Within r2SCAN+rVV10, (Sr,Nb)-codoped HfO2 in the non-polar Pbcn phase, with Sr on 3.12% and Nb on 6.25% of cation sites (unstressed, disorder represented by a single Hf29Nb2SrO64 quasirandom cell) is found to have a V/N_cation of 36.50 Å³.
Within HSE06 on r2SCAN geometries, an O atom (neighbours Ga at 1.81 Å (which has 4 O), Zn at 2.06 Å (3 O), In at 2.44 Å (6 O), In at 2.44 Å (6 O); 3.13 Å from the defect) at an O vacancy with one H 2.1 Å away (charge -1; as H on metal; the missing O was bonded to 3 In and 1 Zn; the metals nearest to the vacant site are Zn at 1.7 Å, In at 1.7 Å, In at 2.1 Å, In at 2.6 Å and Zn at 3.6 Å) in non-crystalline In–Ga–Zn oxide with [In]:[Ga]:[Zn] = 2:1:2 (remark: such values missed their lab check; a learned potential made the glass; it may ionize in a larger cell; metals trap two of the electrons, and in HSE06 such forms are almost never as stable as charge +1) is found to have a ¹⁷O quadrupole coupling C_Q (eQV_zz/h) of -3.20 MHz and an electric-field-gradient (EFG) asymmetry η of 0.49.
the first TS of the aqueous Zr(OH)2F-OZr(OH)3 + H3PO4 reaction (Zr-O bond breaking, cluster model of ZrO2) (3 further explicit waters, etchant at 1 mol/L, a path on which the metal first binds the new group; at this point: Zr-O forms) was studied in B3LYP-D4/C-PCM, where its interatomic distance r(Zr-O) for the bond to the departing group equals 1.980 angstrom, its imaginary-mode frequency ν_i (magnitude) equals 89 cm^-1, its zirconium–oxygen separation along the forming bond equals 3.046 angstrom and its bond angle between the attacking and departing groups equals 73 degrees.
Within r²SCAN, Y on Zr's site next to interstitial H in monoclinic ZrO2 (space group P21/c) (charge 0) (remark: such values missed their lab check) is found to have a ΔE_B(O 1s) w.r.t. perfect bulk (initial-state approx., 1 atom, 1.1 Å from defect center) of 1.23 eV, an initial-state O 1s ΔBE referenced to the defect-free host (1 atom, distance to defect center 2.2 Å, algebraic minimum over 2 nonequivalent sites at that distance) of -0.25 eV, an initial-state O 1s core-level binding energy shift relative to the pristine crystal for an atom 2.2 Å from the defect center (higher value of 2 inequivalent site types at that distance) of -0.17 eV, a ΔE_B(O 1s) w.r.t. perfect bulk (initial-state approx., 1 atom, 2.3 Å from defect center) of -0.27 eV, a ΔE_B(O 1s) w.r.t. perfect bulk (initial-state approx., 1 atom, 2.7 Å from defect center) of -0.27 eV and an initial-state O 1s ΔBE referenced to the defect-free host (1 atom, distance to defect center 3.1 Å, algebraic minimum over 2 nonequivalent sites at that distance) of -0.01 eV.
the reaction SiH(CH3)3* → Si(CH3)3* + H* on Mo(110) precovered with 2.3 acac per nm² (1.75 nm² cell, acac: acetylacetonate) was studied in optB88-vdW//rev-vdW-DF2 (remark: the same calculation in rev-vdW-DF2 missed its lab check on clean surfaces' barriers; the layer has a lower arrangement that the search missed), where its E_TS − E_IS, with the adsorbed reactant as initial state equals 0.65 eV and its apparent activation barrier, referenced to the gas-phase reactant equals 0.06 eV.
the second transition state in the aqueous cleavage of the Si-O bond of Si(OH)3-OB(OH)2 (a cluster model of borosilicate glass) by F⁻ with NH4⁺ (3 further explicit waters, etchant at 1 mol/L, its parts already together, associative path; at this point: Si-O breaks) was studied in ωB97M-V/SMD//B3LYP-D4, where its Wiberg bond index of the Si–O bond to the leaving group equals 0.22, its charge of the central Si in Knizia's intrinsic atomic orbital scheme equals 1.94 e and its IAO-derived partial atomic charge on the O being displaced equals -0.87 e.
atomic hydrogen adsorbed on the Rh(211) surface with 1.7 preadsorbed acetylacetonate ligands per nm² (1.78 nm² cell, acac: acetylacetonate) was studied in rev-vdW-DF2, where its d_min(H–Rh), adsorbate H to surface Rh equals 1.76 angstrom.
Na on Ga's site in zinc-blende GaAs (space group F-43m) (charge -1, spin 1/2, about C3v symmetry, nucleus: As with 3 Ga at 2.44 Å and 1 Na at 2.68 Å, with the most spin) was studied in PBEsol on HSE06 geometries, where its net unpaired spin inside the atomic Voronoi polyhedron equals 0.367 electrons.
A Zr atom (bonded to 6 O at 2.07 to 2.61 Å; 2.2 Å from the defect's centre; 1.6 Å into the amorphous ZrO2 from the interface) at an O vacancy (charge +1; spin moment 1 μB; 1.8 Å into the amorphous ZrO2 from the interface) in a stack of amorphous ZrO2 on amorphous Al2O3 was studied in r2SCAN ΔSCF on HSE06 geometries (remark: atoms' shifts narrowly missed their lab check; one small model of the interface; the mean of any spin-split line), where its Zr 3d core-level shift with respect to the mean binding energy in the interior of a-ZrO2 without the defect equals -0.83 eV.
Within optB86b-vdW on r2SCAN geometries, the Mg_Al defect in cubic RhAl (space group Pm-3m, cubic) (remark: not checked against measurements) is found to have a solution energy of Mg relative to bulk Mg and bulk Al of 0.47 eV.
Within r²SCAN, an O atom (bonded to 3 In and 1 Ga; 2.66 Å from the defect) at interstitial H (charge -1; as H on metal; nearest metals Ga at 1.6 Å, In at 2.5 Å, In at 2.8 Å, In at 3.0 Å and Ga at 3.2 Å) in amorphous indium-gallium oxide (2:1 In:Ga) (remark: such values missed their lab check; a learned potential made the glass; usually not the lowest form at this charge) is found to have a ¹⁷O quadrupole coupling C_Q (eQV_zz/h) of 2.07 MHz and an electric-field-gradient (EFG) asymmetry η of 0.40.
Within r2SCAN-D4/SMD//B3LYP-D4, the aqueous oxidation of the Si-Si bond of Si(AsH2)(SiH3)(OH)-SiH3 (a cluster model of silicon with arsenic) by H2O2 (1 M etchant, +3 explicit H2O, multi-step oxidation) (remark: this method missed its lab check) is found to have a ΔG(INT1, adduct) at 25 °C relative to separated reactants of 64.3 kJ/mol, a G_rel of intermediate 2 (adduct, 25 °C, reference: reactants at infinite separation) of 66.3 kJ/mol and a Gibbs energy of the third transition state relative to the separated reactants (Si-O forms, Si-Si breaks, O-O breaks and 3 H transfers, 25 °C) of 54.4 kJ/mol.
near-interfacial V_O defect with one H atom added, a-Al2O3 on a-SiO2 (depth in a-Al2O3 = 2.1 Å, relative to interface 1) was studied in TASK (remark: one site in one model; a metastable level in HSE06; the same calculation in HSE06 missed its lab check), where its thermodynamic transition level ε(+1/0) relative to the valence band maximum of amorphous Al2O3 equals 4.72 eV.
Within LAK on r2SCAN geometries, a Ga atom (bonded to 4 O at 1.79 to 1.88 Å) in amorphous indium-gallium oxide (1:1 In:Ga) (no defects, quench #8) (remark: such values missed their lab check; a learned potential made the glass) is found to have a nuclear quadrupole coupling constant C_Q of ⁷¹Ga of -18.9 MHz.
Within PBEsol on HSE06 geometries, the B_N defect in hexagonal BN (at the measured lattice, charge -1, spin 1/2, about C3v symmetry, nucleus: N with 3 B at 1.44 to 1.45 Å, 3.27 Å from the atom with the most spin, mean of 3 alike) is found to have an isotropic ¹⁴N hfcc of 3.58 MHz, an axial part b of the ¹⁴N hyperfine interaction (A∥ = a_iso + 2b) of 0.88 MHz, a ¹⁴N quadrupole coupling constant e²qQ/h of 0.10 MHz and a net unpaired spin inside the atomic Voronoi polyhedron of 0.019 electrons.
Within DD-PBE0 on HSE06 geometries, a Sc_Mg-V_Mg pair in MgO (charge 0, spin 1/2, about Cs symmetry, nucleus: O with 6 Mg at 2.08 to 2.14 Å, 2.94 Å from the atom with the most spin, mean of 2 alike) (remark: HSE06, which gave the structure, may spread the hole too far) is found to have an isotropic hyperfine parameter a for ¹⁷O of -2.56 MHz, an A_dip(¹⁷O) (A∥ = A_iso + 2A_dip) of -4.18 MHz, an electric quadrupole interaction constant eQV_zz/h of O-17 of -0.65 MHz and a net unpaired spin inside the atomic Voronoi polyhedron of 0.022 electrons.
Within DD-r2SCAN, Ca on Ga's site next to Mn on Ga's site in wurtzite GaN (space group P63mc) (in its lowest form at each charge) (remark: not checked against measurements) is found to have an Ω_rel for q = -1 with E_F at the valence-band maximum of 12.4 Å³, a ΔV_rel (q = -1, E_F = E_C) of 6.4 Å³, a dE_f/dε_∥ ((001) biaxial strain, tension positive, charge state -1, E_F = E_VBM) of -303 meV/%, a minimum ∂E_form/∂ε over orientations, uniaxial tension along [100] with lateral relaxation, charge state -1, Fermi level at E_v of -111 meV/% and a strain coefficient of the formation energy (tension positive) for uniaxial loading along [100] with free lateral relaxation, most positive over orientations, charge -1, Fermi level at E_V of -97 meV/%.
the sublimation 1/2 Zn2(C7H14NS2)4(s) → ZnC14H28N2S4(g) (C7H14NS2 has SMILES CCCCN(CC)C(=S)[S-]) (molecular crystal, space group Pbca, 4 formula units per primitive cell, an ordered model of a disordered crystal) was studied in PBE0-D4//rev-vdW-DF2 (remark: the same calculation in rev-vdW-DF2 missed its lab check on differences between like compounds), where its E_sub (no ZPE or thermal corrections) equals 158.2 kJ/mol and its enthalpy of sublimation at 298 K, estimated as the static sublimation energy minus 2RT equals 153.3 kJ/mol.
the gas-phase ion-pair formation e⁻ + MgCp(NHtBu) → Mg(NHtBu)⁺ (rearranged) + Cp⁻ + e⁻ was studied in r2SCAN-D4//ωB97X-D3(BJ) (remark: not checked against measurements), where its thermochemical threshold at 0 K equals 8.39 eV.
subsurface interstitial S under the Pd(100) surface (1.6 S atoms/nm², most stable site 2.15 to 4.3 Å deep) was studied in RPBE on rescaled rev-vdW-DF2 geometries (remark: the same calculation in rev-vdW-DF2 missed its lab check on pure metals), where its E_abs (S reference: H2S(g) − H2(g), exothermic if < 0) equals 0.37 eV and its energy relative to the adsorbed state S* equals 2.27 eV.
Within HSE06-D3(BJ)//r2SCAN+rVV10, the etch step (*O)2Si(OH)2 + H2O(g) → (*O)Si(OH)3 + *OH (H2O breaking the Si-O back bond, with a neighbouring group of the surface as the proton's relay; once the site has reacted with 1 H2O) on amorphous SiO2 surface with 1.4 free OH/nm² (Si center with Si-O distances of 1.61, 1.63, 1.63 and 1.64 Å before reaction, 1.63 Å bond cleaved, 1.45 nm² simulation cell) (remark: r2SCAN+rVV10 missed its lab check on barriers; a higher saddle may lie on the way; one patch of a glass that a learned potential made; one site of one small amorphous model; other bonds change too; the saddle covers only a later part of the step; the surface is metastable, as it has a lower form) is found to have an E_a (from the adsorbed state) of 2.18 eV and a ΔE‡ measured from the separated reactants of 1.52 eV.
Within r2SCAN+rVV10 with HSE06 band edges, the Ag_Al defect in tetragonal ordered AlSb0.5As0.5 (space group P-4m2, tetragonal) (alloy with ordered site occupancies) (remark: spin-orbit coupling matters here, and is left out; less sure for a partly filled d or f shell; a charge may not be stable) is found to have a double acceptor level (-1/-2) above E_v of 1.09 eV and a double acceptor level (-1/-2) below E_c of 0.24 eV.
An ordered alloy with Rh on 1 of 16 W sites in W (space group Im-3m) (neutral W15Rh cell of symmetry Pm-3m, in tension along [100], other stresses relaxed) was studied in r²SCAN, where its spacing of the W-W neighbours stretched most by the load at 12.5% strain in tension equals 3.627 angstrom, its spacing of the W-W neighbours stretched most by the load at 13.9% strain in tension equals 3.667 angstrom, its spacing of the W-W neighbours stretched most by the load at 15% strain in tension equals 3.701 angstrom, its spacing of the W-W neighbours stretched most by the load at 16.2% strain in tension equals 3.715 angstrom and its spacing of the W-W neighbours stretched most by the load at 17.5% strain in tension equals 3.720 angstrom.
Within r2SCAN on HSE06 geometries, In on Hf's site next to Ti on Hf's site in monoclinic HfO2 (space group P21/c) (charge 0, spin 1/2, about C1 symmetry, nucleus: Hf with 7 O at 2.04 to 2.21 Å, 2.21 Å from the atom with the most spin) (remark: a lower, rearranged state exists) is found to have a net unpaired spin inside the atomic Voronoi polyhedron of -0.012 electrons.